Calculated properties

tin(IV) selenite (Sn(SeO3)2) [No. 205]
functional: r²SCAN
remark: with most of the surface rearranged
mean surface energy of the equilibrium shape: 0.52 J/m²
share of the equilibrium shape on its main form of face: 97 %
flatness of the equilibrium shape: 1
elongation of the equilibrium shape: 1
sphericity of the equilibrium shape: 0.82
formation energy of a 5 nm particle: -1.068 eV per atom